Calculated properties

- Ni3B [Pnma]: r²SCAN bulk modulus 251 GPa
- calcium magnesium tin silicide Ca3Mg6Sn2Si3 [P63/m]: r²SCAN bulk modulus 52 GPa
- MgMoTeO6 [P21212]: r2SCAN+rVV10 bulk modulus 68 GPa
- Zn2SnP2Te [I-4m2]: r²SCAN bulk modulus 65 GPa